r²SCAN molecular dynamics gives the recoil ejection of GeH from the surface of Ge(100)-(2×1) with SH- and H-capped dimer ends, the SH ends all on one side of the row (single 7.901 eV recoil event, entire GeH fragment knocked perpendicularly away from the surface, initially held by 3 Ge–Ge bonds with its Ge atom 2.34 Å lower than the highest atom, lateral cell area 1.28 nm², 0 K) an outward normal displacement Δz of GeH at 13.06 fs of 0.58 Å, an outward normal displacement Δz of GeH at 23.64 fs of 1.00 Å, an outward normal displacement Δz of GeH at 39.04 fs of 1.51 Å, an outward normal displacement Δz of GeH at 56.64 fs of 2.00 Å, an outward normal displacement Δz of GeH at 77.33 fs of 2.51 Å and an outward normal displacement Δz of GeH at 99.96 fs of 3.00 Å.